Al5Mo [R-3c], interstitial Mo / PBEsol + transition-state theory with r2SCAN vibrations (remark: the same calculation in r2SCAN missed its lab check on diffusion in compounds; its lowest form is Mo on Al's site plus Al interstitial; a lower path may exist) / log10(D_defect,c / cm² s⁻¹) at 300 °C -9.2
surface Hf vacancy on Hf/Si-terminated HfSi(001) (FeB structure), without reconstruction, thermodynamically most stable termination / PBEsol + transition-state theory with r2SCAN vibrations (remark: the same calculation in r2SCAN missed its lab check on pure metals' adatoms; a lower path may exist; this ideal face wouldn't be stable in equilibrium) / log10 of the defect diffusion coefficient in cm²/s at 300 °C perpendicular to [010] -30.2 / base-10 logarithm of the surface mass-transport coefficient δD in cm³ s⁻¹ across [010] at 100 °C, stoichiometric material -62.7 / base-10 logarithm of the surface mass-transport coefficient δD in cm³ s⁻¹ across [010] at 300 °C, stoichiometric material -43.8 / base-10 logarithm of the surface mass-transport coefficient δD in cm³ s⁻¹ across [010] at 400 °C, stoichiometric material -38.6
the Pt adatom on Pt-terminated I4/mmm Pt2Si(101), ideal cut, lowest-energy termination / r2SCAN + transition-state theory with r2SCAN vibrations (remark: this method missed its lab check on pure metals' adatoms; this ideal face wouldn't be stable in equilibrium) / log10 of the defect diffusion coefficient along [010] in cm²/s at 300 °C -7.1 / log10 of the surface mass-transport diffusivity δD (cm³/s) at 100 °C along [010], stoichiometric crystal -35.2 / log10 of the surface mass-transport diffusivity δD (cm³/s) at 300 °C along [010], stoichiometric crystal -26.3 / log10 of the surface mass-transport diffusivity δD (cm³/s) at 400 °C along [010], stoichiometric crystal -23.8
CaSi [Cmcm], Ca-Si divacancy / r2SCAN + transition-state theory with r2SCAN vibrations (remark: this method missed its lab check on diffusion in compounds; a lower path may exist; uses lower magnetic states in which it wasn't relaxed) / log10 of the defect diffusion coefficient along the a axis in cm²/s at 300 °C -21.9
Al3Ir [P63/mmc], interstitial Ir / r2SCAN + transition-state theory with r2SCAN vibrations (remark: this method missed its lab check on diffusion in compounds; a lower path may exist; may depend on the cell's size; may not be converged with the cell's size; the crystal distorts easily, so it may depend on the cell) / lg D of the defect itself, ⊥ c, 300 °C, D in cm² s⁻¹ -10.5
Y vacancy on Al-terminated D019 Al3Y(10-11), without reconstruction, thermodynamically most stable termination / RPBE + transition-state theory with r2SCAN vibrations (remark: the same calculation in r2SCAN missed its lab check on pure metals' adatoms; its lowest form is Al vacancy plus Al on Y's site; a lower path may exist; this ideal face wouldn't be stable in equilibrium) / log10 of the defect diffusion coefficient in cm²/s at 300 °C perpendicular to [010] -29.6 / base-10 logarithm of the surface mass-transport coefficient δD in cm³ s⁻¹ across [010] at 100 °C, stoichiometric material -58.8 / base-10 logarithm of the surface mass-transport coefficient δD in cm³ s⁻¹ across [010] at 300 °C, stoichiometric material -40.7 / base-10 logarithm of the surface mass-transport coefficient δD in cm³ s⁻¹ across [010] at 400 °C, stoichiometric material -35.7
surface vacancy V_Al on Al-terminated Al₃Hf(101) (D0_22 structure), without reconstruction, thermodynamically most stable termination / PBEsol + transition-state theory with r2SCAN vibrations (remark: the same calculation in r2SCAN missed its lab check on pure metals' adatoms) / log10 of the defect diffusion coefficient in cm²/s at 300 °C perpendicular to [010] -8.0 / base-10 logarithm of the surface mass-transport coefficient δD in cm³ s⁻¹ across [010] at 100 °C, stoichiometric material -22.6 / base-10 logarithm of the surface mass-transport coefficient δD in cm³ s⁻¹ across [010] at 300 °C, stoichiometric material -18.0 / base-10 logarithm of the surface mass-transport coefficient δD in cm³ s⁻¹ across [010] at 400 °C, stoichiometric material -16.7
AlCu [C2/m], missing Al atom, beta = 125° / PBEsol + transition-state theory with r2SCAN vibrations (remark: the same calculation in r2SCAN missed its lab check on diffusion in compounds; its lowest form is Cu vacancy plus Cu on Al's site; the path runs obliquely to this direction) / log10(D_defect,c / cm² s⁻¹) at 300 °C -11.6